{"formula": "ion-pair production in the gas phase (e + ScCl3(NH3) → NH3⁺ + ScCl3⁻ + e)", "xc": "ωB97M-V//ωB97X-D3(BJ)", "remark": "not checked against measurements", "thermochemical threshold energy at 0 K [eV]": 9.76}
{"formula": "gas-phase dissociative ionization e⁻ + SbH2(NHMe) → SbH(NHMe) + H⁺ + 2 e⁻", "xc": "CCSD(T)//ωB97X-D3(BJ)", "remark": "not checked against measurements", "thermochemical threshold energy at 0 K [eV]": 16.31}
{"formula": "InGaZnO4 in a low-density amorphous state at 5.53 g/cm³", "case": "H atom (neighbours Zn at 1.73 Å (which has 4 O), Zn at 1.76 Å (3 O); nearest O at 2.38 and 2.59 Å) at interstitial H (charge 0; as H on metal; nearest metals Zn at 1.7 Å, Zn at 1.8 Å, Ga at 2.6 Å, Ga at 3.3 Å and Zn at 3.3 Å)", "xc": "HSE06 on r²SCAN geometries", "remark": "a learned potential made the glass; this form is never the stable one in HSE06", "isotropic ¹H hyperfine coupling [MHz]": 660, "principal ¹H hyperfine value (smallest in size) [MHz]": 657, "principal ¹H hyperfine value (middle in size) [MHz]": 660, "principal ¹H hyperfine value (largest in size) [MHz]": 661}
{"formula": "amorphous phase of In-Ga-Zn-O with 10:1:1 cation stoichiometry", "case": "In atom (neighbours O at 2.11, 2.13, 2.14, 2.19 and 2.27 Å; nearest metal In at 3.12 Å; 5.43 Å from the defect) at an O vacancy holding one H (charge 0; as H on metal; the missing O was bonded to 4 In; nearest metals In at 1.9 Å, In at 2.3 Å, Zn at 2.6 Å, In at 2.8 Å and In at 2.9 Å)", "xc": "HSE06 on r²SCAN geometries", "remark": "not checked against measurements; a learned potential made the glass; it may ionize in a larger cell; this method's Ga and In couplings were 30 to 70% too small in two measured radicals; the isotropic part lacks core polarization; this form is never the stable one in HSE06", "isotropic ¹¹⁵In hyperfine coupling [MHz]": 71.2, "principal ¹¹⁵In hyperfine value (smallest in size) [MHz]": 70.6, "principal ¹¹⁵In hyperfine value (middle in size) [MHz]": 71.1, "principal ¹¹⁵In hyperfine value (largest in size) [MHz]": 72.0}
{"formula": "CH3CH(CH3)OH* → CH3C(CH3)OH* + H* on Ru(0001)", "xc": "rev-vdW-DF2", "remark": "not checked against measurements", "reaction energy (each species adsorbed separately) [eV]": -0.14}
{"formula": "Si(111)–CH3 at 100% coverage of the Si atop sites", "case": "band of the symmetric C-H stretch of CH3 bonded to Si (9 modes per cell), 1.2 nm² cell", "xc": "r²SCAN+rVV10", "mean length of the stretching bonds [Å]": 1.093, "Cartesian force constant between the bond's two atoms (along the bond) [eV/Å²]": 30.3}
{"formula": "amorphous phase of In-Ga-Zn-O with 1:1:2 cation stoichiometry", "case": "O atom (bonded to 3 In and 1 Zn; 3.98 Å from the defect) at interstitial H (charge +1; as a hydroxyl; nearest metals Zn at 2.5 Å, Zn at 2.6 Å, In at 2.8 Å, Zn at 2.8 Å and Zn at 2.9 Å)", "xc": "DFT-r2SCAN", "remark": "such values missed their lab check; a learned potential made the glass", "quadrupole coupling C_Q of ¹⁷O [MHz]": -2.53, "field-gradient asymmetry η": 0.65}
{"formula": "rutile SnO2", "sg": "No. 136", "case": "Nb_Sn, charge +1", "xc": "DFT-r2SCAN", "remark": "such values missed their lab check", "initial-state O 1s binding-energy shift from the perfect crystal (mean over 2 atoms 2.0 Å from the defect's centre, the lower in value of 2 sorts there) [eV]": 0.59, "initial-state O 1s binding-energy shift from the perfect crystal (mean over 4 atoms 2.0 Å from the defect's centre, the higher in value of 2 sorts there) [eV]": 0.68, "initial-state O 1s binding-energy shift from the perfect crystal (mean over 4 atoms 3.6 Å from the defect's centre) [eV]": 0.30}
{"formula": "the gas-phase ion-pair formation e⁻ + MoMeCl4 → MoCl4⁻ + CH3⁺ + e⁻", "xc": "ωB97M-V//ωB97X-D3(BJ)", "remark": "not checked against measurements", "thermochemical threshold energy at 0 K [eV]": 7.73}
{"formula": "gaseous Si(NMe2)(OMe)", "case": "name: (dimethylamido)(methoxo)silicon", "xc": "ωB97X-D3(BJ)", "Si-N distance [Å]": 1.709, "Si-O distance [Å]": 1.664, "N-Si-O angle [degrees]": 100}
{"formula": "Si3N4/GaN (polar faces)", "case": "N atom (bonded to 3 Si at 1.71 to 1.84 Å; 5.7 Å into the amorphous Si3N4 from the interface at the Ga face (0001) of GaN) in a stack", "xc": "PBEsol ΔSCF on HSE06 geometries", "remark": "atoms' shifts narrowly missed their lab check; one small model of the interface; includes this model's interface dipole", "core-level N 1s binding-energy shift (relative to the mean line inside the GaN) [eV]": 0.14, "initial-state part of the N 1s shift (relative to the mean line inside the GaN) [eV]": -0.57, "final-state (screening) part of the N 1s shift (relative to the mean line inside the GaN) [eV]": 0.71}
{"formula": "sinoite (Si2N2O)", "case": "(N_O + N_O) complex, charge +2, C1 but nearly Cs symmetry, local vibrational mode: the highest of 2, mainly a stretch of N-N", "xc": "DFT-r2SCAN", "remark": "its lab check passed, but had no case like this", "harmonic wavenumber [cm-1]": 1393, "harmonic wavenumber (¹⁵N in place of ¹⁴N at both of the defect's N) [cm-1]": 1347}